formula; symmetry; case; functional; remark; result
cubic CuCo; Pm-3m, No. 221; -; MACE-MPA-0 (machine-learned potential); without LO-TO splitting; maximum zone-center phonon frequency (no LO-TO splitting) 236 cm^-1
trigonal IrRuEuP2; P3_221, No. 154; -; PBE+U; -; largest single-site spin moment (m_max) 6.690 μB
orthorhombic Be2HgSeTe2; Imm2, No. 44; -; PET-MAD-S 1.6+D3(BJ) (machine-learned potential); -; incompressibility 56 GPa
tetragonal zirconium titanate (ZrTiO4); P-4m2, No. 115; at a pressure of 2 GPa; DFT (PBE); doubtful; hole effective mass (harmonic mean over directions) 1.216 m0